Calculated properties

## CaCu2GeS4 [I222]
PET-OMat-S (machine-learned potential) results
shear modulus (Hill average): 16.44 GPa
Young's modulus (Hill average): 44.86 GPa
Poisson's ratio (Hill average): 0.364
longitudinal speed of sound in a polycrystal: 4.579 km/s
transverse speed of sound in a polycrystal: 2.115 km/s
elastic Debye temperature: 258.0 K

## indium antimony telluride [Immm], at 1.5 GPa
PBEsol results
remark: without LO-TO splitting
highest zone-center phonon: 137 cm⁻¹

## hafnium mercury selenide (HfHgSe2) [P3m1], on the lattice of HfHgS2
r2SCAN results
remark: doubtful
calculated band gap: 0.3 eV

## AgAl5 intermetallic [Pmmm]
PET-OMAD-S (machine-learned potential) results
volume: 16 Å³ per atom

## C4Ge7Sn [P3m1], -0.5% uniaxial strain along [11-20]
PET-MAD-S 1.6 (machine-learned potential) results
energy relative to the unstrained cell: 0.196 meV/atom
uniaxial stress, positive in tension: -0.872 GPa

## AlP [P42/mnm], +1.5% biaxial strain in the (100) plane, other dimensions held
PBEsol results
calculated smallest direct gap: 1.639 eV
experiment: unstrained AlP (zincblende, F-43m): smallest direct gap = 3.62 eV (298 K)

## Nb2AuC [R-3m], +1% biaxial strain in the (10-10) plane
HSE06 results
remark: without LO-TO splitting
highest zone-center phonon: 670 cm⁻¹

## S2SeTe3Zn6 [Cm]
PBEsol results
hole mass (harmonic mean over directions): 0.206 m_e
shear modulus (Hill average): 26.85 GPa
Young's modulus (Hill average): 69.89 GPa
Poisson's ratio (Hill average): 0.302
longitudinal speed of sound in a polycrystal: 4.224 km/s

## Ta2AgF12 [P-1]
r²SCAN+D3(BJ) results
formation energy: -3.0 eV per atom

## strontium ruthenium iridium silicide (SrRuIrSi2) [I-4m2]
r2SCAN results
resistivity times mean free path, ρλ (along c): 11.99 10⁻¹⁶ Ω m²

## BeCd2S2Te [P3m1]
PET-OMAD-S (machine-learned potential) results
formation energy: -0.4 eV per atom

## Ta2PtPd [Cmmm]
BEEF-vdW results
lowest optical phonon at the zone centre (negative if imaginary): 58.90 cm⁻¹